DFT results

## Co2AsSb (Cm)
SevenNet-0 (machine-learned potential) results
shear modulus (Hill average): 39.64 GPa
Young's modulus (Hill average): 108.3 GPa

## KHg2, (110) film, about 9 Å thick, with Au for the outermost Hg
r²SCAN results
density of states within about 0.2 eV of the Fermi level: 0.331 states/eV per atom

## Zr2TiN3 (110) (I4/mmm, no. 139), 9.0-Å-thick slab
PBE results
surface energy: 1.3 J/m2

## HfGe5N8 (I-4), neutral H interstitial, 28-atom cell
WC results
calculated widest gap near the Fermi level: 1.086 eV
calculated gap between filled and empty levels: 0.000 eV

## Pb3SSeTe (P3m1, no. 156)
PBE results
elastic constant C33: 66.59 GPa
elastic constant C44: 39.44 GPa
Poisson's ratio (Hill average): 0.257
longitudinal speed of sound in a polycrystal: 3.222 km/s
transverse speed of sound in a polycrystal: 1.844 km/s
elastic Debye temperature: 194.8 K

## ordered Sn0.25Ge0.75S2 (I-42m, no. 121)
PBE+D3(BJ) results
bulk modulus: 31 GPa

## Na3Pb2 (C2/m, no. 12)
PBE results
volume: 32 Å³/atom

## V2S2SeTe (P3m1), neutral V vacancy (next to 6 S), 36-atom cell, from the pure elements
r²SCAN+rVV10 results
remark: doubtful: it includes the strain energy of another functional's geometry
formation energy: 5.0 eV